Task: estimate the DFT (r2SCAN) result for the yttrium bismuth oxide YBiO₃ (space group No. 164).
Answer: harmonic average of the effective mass of holes over crystal directions 0.979 m0

Q: What does HSE06+D3 give for C₁₂H₄F₄Cl₂Se₂ (space group No. 2) (-0.5% uniaxial strain along [010]) (remark: doubtful)?
A: The harmonic average of the effective mass of holes over crystal directions is 1.043 m0.

Task: estimate the DFT (r2SCAN) result for the cadmium mercury sulfide Cd₅Hg₃S₈ (space group No. 156).
Answer: harmonic average of the effective mass of holes over crystal directions 0.302 m0

Q: What does WC give for the silver zinc gallium sulfide Ag₂ZnGa₂S₅ (space group No. 8) (-1.5% biaxial strain in the (001) plane, other dimensions held)?
A: The harmonic average of the effective mass of holes over crystal directions is 0.754 m0.

Q: What does r2SCAN+D3(BJ) give for tetragonal CHN (at 2 GPa) (remark: doubtful)?
A: The harmonic average of the effective mass of holes over crystal directions is 2.187 m0.

Task: estimate the r2SCAN+D3(BJ)-ATM result for C6H4F4Br2P2 (space group P-1).
Answer: harmonic average of the effective mass of holes over crystal directions 2.535 m0

Task: estimate the r2SCAN+D3(BJ) result for C₄H₈N₁₀S₈ (space group No. 2) (remark: doubtful).
Answer: harmonic average of the effective mass of holes over crystal directions 2.370 m0

Q: What does rVV10 give for the hafnium chloride HfCl₄ (space group No. 13) (+2% biaxial strain in the (001) plane) (remark: doubtful)?
A: The harmonic average of the effective mass of holes over crystal directions is 1.587 m0.

Task: estimate the DFT-PBEsol result for the scandium tungsten oxide Sc₆WO₁₂ (space group No. 148) (+2.4% biaxial strain in the (0001) plane) (remark: doubtful).
Answer: harmonic average of the effective mass of holes over crystal directions 1.021 m0

Q: What does SCAN give for C₁₀H₁₀O₄S₂ (space group No. 2) (at 4 GPa)?
A: The harmonic average of the effective mass of holes over crystal directions is 1.214 m0.

Q: What does r2SCAN+rVV10+SOC give for BrClIn₂Te₂ (space group No. 8)?
A: The harmonic average of the effective mass of holes over crystal directions is 0.547 m0.

Task: estimate the DFT-PBEsol result for O₁₁P₄Ta₂ (space group No. 2).
Answer: harmonic average of the effective mass of holes over crystal directions 3.163 m0